[DFT-HSE06] Lu2Te3 in #11: calculated band gap = 1.5 eV
[DFT-PBEsol] Zr2TeSe6 in C2/m: calculated band gap = 0.5 eV
[DFT-HSE06] Lu6AlGaN2 in #225, keeping the Sc6AlGaN2 lattice: calculated band gap = 0.0 eV
[HISS] Ra2ZnSeO6 in #225, keeping the Ra2ZnTeO6 lattice (remark: doubtful): calculated band gap = 1.8 eV